{"compound": "cubic ordered ZnSe₀.₂₅S₀.₇₅", "space_group": "P-43m", "system": "vanadium substitutional on Zn, ordered alloy, at the chemical-potential limit that minimizes the defect formation energy, μ_V = -0.69 eV and μ_Zn = 0 eV referenced to the elements", "method": "r2SCAN with HSE06 band edges", "remark": "an unsure finite-size correction; not checked against measurements", "formation energy with Fermi level at valence band top (charge +3) [eV]": 0.09}